DFT results

IrCl4 → IrCl3 + Cl (gas phase); CCSD(T)//ωB97X-D3(BJ) (remark: not checked against measurements); bond dissociation energy at 0 K 2.16 eV
the gas-phase dissociation SiF3(OPh) → SiF2(OPh) + F; r²SCAN-D4//ωB97X-D3(BJ) (remark: not checked against measurements); bond dissociation energy at 0 K 6.85 eV
reaction CH2CHO(g) → HCO(g) + CH2(g), parent molecule: vinoxy radical; CCSD(T)//ωB97X-D3(BJ) (remark: not checked against measurements); bond dissociation energy at 0 K 4.19 eV
gas-phase dissociation HfF4(thf) → HfF4 + THF, thf: tetrahydrofuran; ωB97M-V//ωB97X-D3(BJ) (remark: not checked against measurements); bond dissociation energy at 0 K 1.07 eV
gas-phase dissociation SiCpCl2 → SiCl2 + Cp; ωB97M-V//ωB97X-D3(BJ) (remark: not checked against measurements); bond dissociation energy at 0 K 1.10 eV
gas-phase dissociation In(NHMe) → In + NHMe; PBE0-D3(BJ)//ωB97X-D3(BJ) (remark: not checked against measurements); bond dissociation energy at 0 K 2.58 eV
gas-phase dissociation (SiMe2OMe)2O → (CH3)2SiOSi(CH3)2OCH3 + OCH3, parent molecule: 1,3-dimethoxytetramethyldisiloxane; ωB97M-V//ωB97X-D3(BJ) (remark: not checked against measurements); bond dissociation energy at 0 K 5.26 eV
the gas-phase dissociation GeMe3(OH) → GeMe2(OH) + CH3; CCSD(T)//ωB97X-D3(BJ) (remark: not checked against measurements); bond dissociation energy at 0 K 3.46 eV